Simulation summary

Formula; Space group; System; Method; Remark; Result
Cd2PI; P3m1, No. 156; ε_[11-20] = +1%, uniaxial; DFT (LDA); -; lowest optical phonon at the zone centre (negative if imaginary) 27.56 cm⁻¹
Hf4WSi5; R-3m, No. 166; -; PW91; -; density of states within about 0.2 eV of the Fermi level 0.283 states/eV per atom
ordered Hf0.75Ti0.25S0.25Se1.75; -; two-dimensional crystal; DFT (PBEsol); -; formation energy -1.28 eV per atom
tetragonal scheelite KO4I; -; -; HSE06@PBE; -; calculated smallest direct gap 4.466 eV
InSb3S6; R3m, No. 160; +6.75% shear, axes [11-20] and [1-100]; PBE+D3(BJ); -; "mean distance to the nearest neighbour 2.621 Å; shortest distance from Sb to its first shell of neighbours 2.579 Å; longest distance from Sb to its first shell of neighbours 2.922 Å"
Ti4W3IrSi8; Pm, No. 6; at p = 4 GPa; DFT (LDA); -; volume 13.6 Å³ per atom
ScYAl2O6; R32, No. 155; -; SCAN; -; mean electron effective mass 3.11 electron masses
ordered Rb0.4K0.6Cl; C2/m, No. 12; -; DFT (PBEsol); -; "shortest distance from Rb to its first shell of neighbours 3.273 Å; longest distance from Rb to its first shell of neighbours 3.353 Å"
ordered Zn0.5Hg0.5I2; P-4m2, No. 115; (001)-plane biaxial strain: +1.2%; PBE+D3(BJ); -; strain normal to the (001) plane -1.591 %
HfZrS3O; Immm, No. 71; Imm2 atomic arrangement with 57% mixed pairs; DFT (PBE); doubtful; mean electron effective mass 0.34 electron masses
SiGe7; Pmm2; -; AM05; -; formation energy 0.01 eV per atom
NbAlN; P31m, No. 157; -; MACE-MPA-0 (machine-learned potential); -; "shear modulus (Hill average) 70.44 GPa; Young's modulus (Hill average) 191.5 GPa; elastic constant C11 348.6 GPa; elastic constant C12 206.4 GPa; elastic constant C13 168.8 GPa; elastic constant C33 285.4 GPa"